Computed values

Formula	Symmetry	Method	Enthalpy of formation [eV/atom]
hexagonal YCuAl	P-62m	PBEsol	-0.47